{"formula": "CAl₄Cl₆O", "sg": "R3m, #160", "xc": "r2SCAN+D3(BJ)", "formation enthalpy [eV/atom]": -1.08}
{"formula": "HfAuZn2", "sg": "F-43m", "xc": "rSCAN", "formation enthalpy [eV/atom]": -0.30}
{"formula": "TiMg", "sg": "P6̄m2, #187", "xc": "TM", "remark": "doubtful: it includes the strain energy of another functional's geometry", "formation enthalpy [eV/atom]": 0.06}
{"formula": "TlGeP", "sg": "P3m1", "xc": "PET-MAD-S 1.6 (machine-learned potential)", "formation enthalpy [eV/atom]": 0.11}
{"formula": "VMo₂ZrSi₄", "sg": "Pmm2, #25", "xc": "r2SCAN", "formation enthalpy [eV/atom]": -0.24}
{"formula": "Ba3Pb3Sr2Ta4O18", "sg": "P-6", "xc": "r2SCAN", "formation enthalpy [eV/atom]": -2.83}
{"formula": "TaV2C", "sg": "Cmcm", "xc": "vdW-DF3-opt2", "formation enthalpy [eV/atom]": -0.43}
{"formula": "RhCo7", "sg": "Fm-3m", "xc": "PET-OMat-S (machine-learned potential)", "formation enthalpy [eV/atom]": 0.04}
{"formula": "Fe₄LaSr₃C₄", "sg": "I4mm, #107", "xc": "r2SCAN", "formation enthalpy [eV/atom]": 0.02}
{"formula": "RhNiCu", "sg": "P3m1", "xc": "HSE06", "formation enthalpy [eV/atom]": -0.06}
{"formula": "MgHfZn2", "sg": "Fm-3m", "xc": "MACE-MPA-0 (machine-learned potential)", "formation enthalpy [eV/atom]": -0.13}
{"formula": "SnPb₃MgS₅", "sg": "R3m, #160", "xc": "r2SCAN+SOC", "remark": "doubtful: it includes the strain energy of another functional's geometry", "formation enthalpy [eV/atom]": -0.71}